Simulation summary

According to DFT-r2SCAN, In<sub>6</sub>La<sub>2</sub>RhSn<sub>2</sub> (P4/mmm, tetragonal) has a colour CIELAB (L*) of 83, a colour CIELAB (a*) of -1, a colour CIELAB (b*) of 1 and a colour CIELAB (C*) of 2.